AlInScN₃ (space group P2/m, monoclinic), neutral In vacancy (site 2 of 2), 48-atom cell / vdW-DF-cx (remark: doubtful: the moment doesn't fit the electron count, so bands are partly filled on this k-mesh) / net spin magnetization integrated over the cell 0.601 μB / largest single-site spin moment (m_max) 0.049 μB
GaIn₂PSb₂ (112̄0) surface (space group P3m1, trigonal), 4.4 Å film / DFT-r2SCAN / EA 3.65 eV